Calculated properties

atomic N adsorbed on α-cristobalite SiO2(101) with 4.9 Cl per nm² (coverage 0.61 per nm²) was studied in r2SCAN+rVV10 (remark: at best metastable, as a reacted form is lower in r2SCAN+rVV10), where its net Bader charge on the adsorbate equals -0.01 e, its vacuum level shift on adsorption equals -0.01 eV and its magnitude of the adsorbate's Hirshfeld spin moment equals 2.88 μB.
Within PBEsol, the band of the scissor of SiH2 bonded to Cl and Ge (one mode per cell) at the reacting site after the step SiH2Cl2(g) → SiH2Cl* + Cl* (at two bonded surface atoms (bare Si and bare Ge)) on otherwise hydrogen-covered silicon (110) face (cell area 1.3 nm²) (remark: the product may have lower forms) is found to have a harmonic wavenumber of 869 cm-1.
A Ga atom (bonded to 6 O at 1.88 to 2.11 Å; bonded to the added O; 5.4 Å into the amorphous InGaZnO4 from the interface) at interstitial O (charge -2; 6.4 Å into the amorphous InGaZnO4 from the interface) in a stack of a-Al2O3/a-InGaZnO4 stack was studied in HSE06 ΔSCF (remark: atoms' shifts narrowly missed their lab check; one small model of the interface; includes a wider rearrangement of the stack), where its core-level Ga 2p binding-energy shift (relative to the mean line inside the amorphous InGaZnO4 without the defect) equals -0.90 eV.
Si3H8* → SiH3SiH2SiH2* + H* on I-precovered, Si-terminated NbSi2(10-12) (5.2 I/nm²) (surface cell area 1.53 nm²) was studied in harmonic transition-state theory on RPBE//rev-vdW-DF2 (remark: the layer rearranges into a higher form than its reference, and a lower one may exist; the surface itself rearranges; no saddle, as the path falls straight to the products), where its log10 of the backward rate constant in s⁻¹ (300 °C, per site at unit coverages) equals 6.6.
Within a mean-field microkinetic model on rev-vdW-DF2 (worse than guessing on published processes), thermal ALD of iridium from (ethylcyclopentadienyl)(1,3-cyclohexadiene)iridium(I) and O2 on Ir(100) (doses: 10 Pa for 2 s then 100 Pa for 10 s, with 5 s purges, chd: 1,3-cyclohexadiene) (remark: this model missed its lab check; the model has no sink for the precursor's carbon, so any that stays limits growth; no sign that the precursor is stable; rests on which adsorbates are assumed to crowd each other; the precursor may go on decomposing, so the real window may end far lower; the film may be impure; by-products leave only because the model's crowding weakens their binding; near this end, the outcome rests on a by-product's vapour pressure, which is very unsure) is found to have a highest temperature of the ALD window (scanned from 50 to 400 °C) of 350 °C.
Within detailed balance with unit sticking on rev-vdW-DF2, Al(C2H5)2I adsorbed on Al-terminated γ-TiAl(110) (remark: this method missed its lab check on binding energies; some starts fell apart, so it may be short-lived) is found to have a log10 of the desorption rate constant in s⁻¹ (200 °C) of 2.9.
Within r2SCAN, the (F_N–Ge_Ga) defect complex in GaN (total magnetic moment 1 μB for q = +2 and 0 μB for q = +1) (remark: one charge is never the lowest (negative U); the pair isn't bound at some charges; this method missed its lab check) is found to have a transition level above valence band (+2/+1) of 0.88 eV and a transition level below conduction band (+2/+1) of 1.49 eV.
Within BEEF-vdW on rescaled rev-vdW-DF2 geometries, inward diffusion of F at the Si-terminated PtSi(011) surface (axes b < a < c, 1.3 F atoms/nm², from its most stable site on the surface to that up to 2.37 Å deep) (remark: not checked against measurements; the saddle leads to a state with a displaced host atom) is found to have an overall barrier (without zero-point energy) of 4.39 eV.
Within r2SCAN+rVV10, the band of the skeletal bend at B bonded to two F and Mo (the lower in wavenumber of 2 such; one mode per cell) at the reacting site before the step F* + BF2* → BF3 (earlier: BF3 dissociates at its bond to F) on bare Mo(110) (1.1 nm² cell) is found to have a share of the named motion in the band of 75 %.
Within PBEsol, cleavage through a sheet of Bi on Co sites in the (0001) plane of Co (P63/mmc) (4.78 Bi per nm² or 1 per 4 primitive cells of the plane, neutral cell, cut between atomic planes 1.98 Å apart) is found to have a largest atomic magnetic moment (at a rigid opening of 0.25 Å) of 1.72 μB, a largest atomic magnetic moment (at a rigid opening of 0.45 Å) of 1.74 μB, a largest atomic magnetic moment (at a rigid opening of 0.51 Å) of 1.75 μB, a largest atomic magnetic moment (at a rigid opening of 0.65 Å) of 1.76 μB, a largest atomic magnetic moment (at a rigid opening of 0.9 Å) of 1.77 μB and a largest atomic magnetic moment (at a rigid opening of 1.4 Å) of 1.78 μB.
The (N_P–V_P) defect complex in GaP (charge 0, spin 1/2, about C1 symmetry, nucleus: P with 4 Ga at 2.35 to 2.45 Å, 2.45 Å from the atom with the most spin) was studied in PBEsol on HSE06 geometries (remark: this charge is never the stable one), where its net spin on the atom (in its Voronoi cell) equals 0.060 electrons.
A Zn atom (neighbours O at 1.92, 2.00, 2.01 and 2.05 Å; nearest metal Ga at 2.99 Å; 2.05 Å from the defect) at an O vacancy with one H 3.4 Å away (charge 0; as H on metal; the missing O was bonded to 1 Ga and 3 Zn; the metals nearest to the vacant site are Zn at 1.7 Å, Ga at 1.8 Å, Zn at 2.0 Å, In at 3.2 Å and Ga at 3.5 Å) in non-crystalline In–Ga–Zn oxide with [In]:[Ga]:[Zn] = 3:2:1 was studied in HSE06 on r2SCAN geometries (remark: not checked against measurements; a learned potential made the glass; the isotropic part lacks core polarization; this form is never the stable one in HSE06), where its isotropic ⁶⁷Zn hyperfine coupling equals -7.8 MHz, its principal ⁶⁷Zn hyperfine value (smallest in size) equals -7.0 MHz, its principal ⁶⁷Zn hyperfine value (middle in size) equals -7.5 MHz and its principal ⁶⁷Zn hyperfine value (largest in size) equals -9.0 MHz.
The (Sr_Hf–V_O) defect complex in monoclinic HfO2 (P2_1/c) (on O bonded to 3 Hf at 2.08 Å on average, magnetization 0 μB per cell at charge +2 and 1 μB per cell at charge +1, not the lowest-energy form at charge +1) was studied in HISS (remark: one charge is never the lowest (negative U); the host also self-traps holes; such values missed their lab check), where its vertical emission energy if radiative (hole capture at charge +1) equals 3.07 eV and its vertical photoionization energy (hole release from charge +2) equals 5.88 eV.
HfO2 (Pca2₁) doped with Ti at 12.5% of the cation sublattice (film constrained in plane to the (111) net of the polar phase, biaxially strained by 0%, own lowest-energy orientation, alloy modeled by one Hf28Ti4O64 SQS) was studied in r2SCAN+rVV10 (remark: not checked against measurements), where its shortest edge of the pseudocubic cell equals 4.973 Å, its middle edge of the pseudocubic cell equals 5.015 Å and its longest edge of the pseudocubic cell equals 5.216 Å.
Within r2SCAN+rVV10, the etch step CF3I(g) → CF3 (on 1 O) + I (on 2 Zn) (CF3I breaking its C-I bond) on pristine (10-10) facet of hexagonal wurtzite ZnO (1.34 nm² surface cell) is found to have a change in the cell's outward dipole (with the products adsorbed, from the surface before the step) of -0.17 e Å.
RuH(PF3)2(ads) → RuH(PF3)(ads) + PF3(ads) on mixed-terminated (Al/Ru) RuAl(110) was studied in harmonic transition-state theory on optB88-vdW//rev-vdW-DF2 (remark: the same calculation in rev-vdW-DF2 missed its lab check on barriers; a ligand is bound by another atom than usual), where its log10 of the backward rate constant in s⁻¹ (300 °C, per site at unit coverages) equals 3.3.
Within harmonic transition-state theory on r2SCAN+rVV10//rev-vdW-DF2, the reaction Cu(acac)2* → Cu(CH3C(O)CHC(CH2)O)(acac)* + H* on Al/Cu-terminated θ-CuAl2(101) (acac: acetylacetonate) (remark: the same calculation in rev-vdW-DF2 missed its lab check on barriers; it probably has a faster way to split) is found to have a log10 of the forward rate constant in s⁻¹ (200 °C) of 5.3, a log10 of the forward rate constant in s⁻¹ (300 °C) of 6.4, a log10 of the forward rate constant in s⁻¹ (400 °C) of 7.2, a log10 of the backward rate constant in s⁻¹ (300 °C, per site at unit coverages) of 7.0 and a log10 of the reaction probability per collision from the gas (300 °C) of 0.0.
A Re_Al center in AlNi (Pm-3m) (rich limits from the elemental reference phases or the onset of spontaneous vacancy formation, neglecting secondary compound phases) was studied in RPBE on r2SCAN geometries (remark: not checked against measurements), where its solution energy (Ni-rich, Re from bulk Re) equals 1.27 eV and its solution energy (Al-rich, Re from bulk Re) equals 2.31 eV.
gaseous CH3CH2NCH2 (at 10 Pa with 100 Pa N2 as the bath gas) was studied in unimolecular rate theory on r2SCAN-D4//PBE0-D3(BJ) (remark: the same calculation in ωB97M-V missed its lab check on main-group rates; faster routes may be missing), where its log10 of an upper bound on the total one-step unimolecular decomposition rate in s⁻¹ (100 °C) equals -18.8, its log10 of an upper bound on the total one-step unimolecular decomposition rate in s⁻¹ (200 °C) equals -11.1, its log10 of an upper bound on the total one-step unimolecular decomposition rate in s⁻¹ (300 °C) equals -6.3, its log10 of an upper bound on the total one-step unimolecular decomposition rate in s⁻¹ (400 °C) equals -3.0 and its temperature at which an upper bound on the total one-step unimolecular decomposition rate reaches 0.01 s⁻¹ equals 440 °C.
the surface reaction HCOOH* → HCOO* + H* over Rh(111) in the presence of 1.3 adsorbed acac groups per nm² (1.57 nm² cell, acac: acetylacetonate) was studied in harmonic transition-state theory on rev-vdW-DF2 (remark: this method missed its lab check on clean surfaces' barriers), where its log10 of the forward rate constant in s⁻¹ (200 °C) equals 10.4, its log10 of the forward rate constant in s⁻¹ (300 °C) equals 11.0, its log10 of the forward rate constant in s⁻¹ (400 °C) equals 11.4 and its log10 of the backward rate constant in s⁻¹ (300 °C, per site at unit coverages) equals 5.2.
Within G0W0@ωB97X-D3(BJ)//ωB97X-D3(BJ), gaseous Ru(PF3)5 (name: pentakis(trifluorophosphine)ruthenium) (remark: not checked against measurements) is found to have a binding energy of occupied level 7 (counted from the highest, with levels of like energy grouped) of 15.9 eV, a binding energy of occupied level 8 (counted from the highest, with levels of like energy grouped) of 16.4 eV, a binding energy of occupied level 9 (counted from the highest, with levels of like energy grouped) of 16.9 eV, a binding energy of occupied level 10 (counted from the highest, with levels of like energy grouped) of 17.5 eV, a binding energy of occupied level 11 (counted from the highest, with levels of like energy grouped) of 18.1 eV and a binding energy of occupied level 12 (counted from the highest, with levels of like energy grouped) of 18.7 eV.
An O atom (neighbours Ga at 1.89 Å (which has 5 O), Zn at 1.99 Å (5 O), In at 2.07 Å (3 O); 2.92 Å from the defect) at an O vacancy holding one H (charge 0; as H on metal; the missing O was bonded to 1 In and 2 Ga; nearest metals Ga at 1.8 Å, Ga at 2.0 Å, In at 2.5 Å, In at 2.6 Å and Ga at 3.5 Å) in non-crystalline In–Ga–Zn oxide with [In]:[Ga]:[Zn] = 2:3:1 was studied in r2SCAN (remark: a learned potential made the glass; it may ionize in a larger cell; this form is never the stable one in HSE06), where its net s spin on the atom (in its PAW sphere) equals 0.007 electrons and its net p spin on the atom (in its PAW sphere) equals 0.031 electrons.
Within r2SCAN, an O atom (bonded to 1 In and 2 Ga; 3.34 Å from the defect) at an O vacancy holding one H (charge +1; as H on metal; the missing O was bonded to 1 In and 3 Ga; nearest metals Ga at 1.9 Å, Ga at 1.9 Å, Ga at 2.4 Å, In at 2.7 Å and Ga at 3.2 Å) in amorphous In-Ga mixed oxide with a molar In-to-Ga ratio of 1:2 (remark: not checked against measurements; a learned potential made the glass; without the cell's charged background, about 0.2 eV higher per unit of positive charge; with the core hole its sign may differ) is found to have an initial-state O 1s binding-energy shift (relative to its element's mean in the defect-free film) of -0.10 eV and an initial-state O 1s binding-energy shift (relative to the same atom without the defect) of 0.10 eV.
Within ωB97X-D3(BJ), the vapor-phase conversion of Ga(C2H5)F2 and Zn(C2H5)2 into Ga(C2H5)2F and Zn(C2H5)F by exchange of ligands is found to have a Ga-C distance (new bond in the first product) of 1.96 Å, a Ga-C Mayer bond order (new bond in the first product) of 1.03, a Hirshfeld charge on the Ga in the first product of 0.57 e, a Zn-F distance (new bond in the second product) of 1.76 Å, a Zn-F Mayer bond order (new bond in the second product) of 0.79 and a Hirshfeld charge on the Zn in the second product of 0.56 e.
Within transition-state theory on r2SCAN+rVV10 with PBEsol's prefactor, a single Sn adatom at a B step (with a triangular microfacet) of Ti(0001) (remark: this method missed its lab check on barriers; the adatom is metastable, as it's lower once it enters or rearranges the surface; the prefactor is assumed, and may be tenfold off; only a scale, as the barrier is under 3 kT) is found to have a rate per path of descending the step by exchange (25 °C) of 1.7e+11 s⁻¹, a rate per path of descending the step by exchange (100 °C) of 2.7e+11 s⁻¹, a rate per path of descending the step by exchange (250 °C) of 4.8e+11 s⁻¹ and a rate per path of descending the step by exchange (400 °C) of 6.5e+11 s⁻¹.
Within DD-PBE0 on HSE06 geometries, a W_Zr center in monoclinic O2Zr (q = -1, S = 3/2, approximately C1 symmetry) is found to have a net spin on all the O atoms of 0.63 electrons, a net spin on all the W atoms of 2.21 electrons and a net spin on all the Zr atoms of 0.17 electrons.
the reactant complex of the gas-phase ligand exchange Co(acac)2 + BCl3 → Co(acac)Cl + BCl2OC(CH3)(CHC(CH3)(O)) (quartet; acac: acetylacetonate) was studied in ωB97X-D3(BJ), where its B-O distance (bond that the reaction forms) equals 2.59 Å and its B-O Mayer bond order (bond that the reaction forms) equals 0.07.
N_O near the a-HfO2/a-InGaZn4O7 interface (site with 1 Ga, 1 In and 2 Zn neighbors in amorphous InGaZn4O7, 1.9 Å away from interface 2) was studied in HSE06 (remark: one site in one model; includes a wider rearrangement of the stack; not converged with the cell's size; this method missed its lab check), where its effective correlation energy U (charge +2) equals -1.72 eV, its effective correlation energy U (charge +1) equals -0.41 eV and its effective correlation energy U (charge 0) equals 0.41 eV.
Within transition-state theory on rev-vdW-DF2, a single Ti adatom on bare TiN(111), ending in Ti (remark: the same calculation in r2SCAN+rVV10 missed its lab check on barriers; the search for paths was incomplete; only a scale, as the barrier is under 3 kT) is found to have a rate per path of hopping in the easiest direction (250 °C) of 2.8e+11 s⁻¹ and a rate per path of hopping in the easiest direction (400 °C) of 4.5e+11 s⁻¹.
C on O's site near the interface of amorphous SiO2 on amorphous InGaZnO4 (4.0 Å into the amorphous InGaZnO4 from interface 1) was studied in HSE06 (remark: one site in one model; the glass itself may hold the carrier; includes a wider rearrangement of the stack; an unsure charge correction; this method missed its lab check), where its transition level above valence band of amorphous InGaZnO4 (+6/+4) equals 2.61 eV.
A Si_S center in S3SeZn4 (P-43m) (ordered alloy) was studied in r2SCAN with HSE06 band edges, where its zero phonon line (hole capture at charge -1) equals 1.69 eV, its relaxation energy (hole capture at charge -1) equals 0.38 eV, its mean phonon energy (hole capture at charge -1) equals 21 meV, its lower bound on the Huang Rhys factor (hole capture at charge -1) equals 17.6, its classical barrier to nonradiative capture (hole capture at charge -1) equals 1.15 eV and its emission width at 300 K (hole capture at charge -1) equals 0.34 eV.
Within r2SCAN-D4/SMD//B3LYP-D4, the aqueous oxidation of the Si-C bond of Si(OH)2F-CH3 (a cluster model of a low-k organosilicate) by H2SO5 (3 further explicit waters, etchant at 1 mol/L, its parts already together, multistep oxidation) (remark: this method missed its lab check) is found to have a Gibbs energy barrier at 25 °C (largest rise from the reactants or any minimum reached first) of 87.6 kJ/mol and a log10 of the Eyring rate per bond in s⁻¹ (25 °C, 1 mol/L of preassociated etchant) of -2.6.